DFT results

r²SCAN gives an YPt$_2$Si(100) slab (Pnma) (3.6 Å film) (remark: doubtful) a density of states N(E) averaged over approximately E$_F$ ± 0.2 eV of 0.561 states/eV per atom.
GGA-PBEsol predicts that a (001) thin film of CaCrO$_3$ (about 8 Å thick, with S for the outermost O) has a density of states N(E) averaged over approximately E$_F$ ± 0.2 eV of 0.388 states/eV per atom, a spin polarization near the Fermi level of 99.72 % and a largest on-site spin moment of 2.221 μB.